## Ti4SnPN2 in P-6m2, #187
DFT-r2SCAN results
mean Bader basin volume (Ti): 9.3 Å³
mean Bader basin volume (Sn): 25.5 Å³
mean Bader basin volume (P): 19.0 Å³
mean Bader basin volume (N): 12.1 Å³

## NaLiPu2S4 in Cmcm, #63
r2SCAN shifted to the HSE06 gap results
calculated onset above band gap: 0.16 eV
onset of direct absorption at 10 per μm: 2.22 eV
direct absorption at 589 nm: 0.00 per μm
efficiency of an ideal solar cell 0.5 μm thick by direct absorption: 17.8 %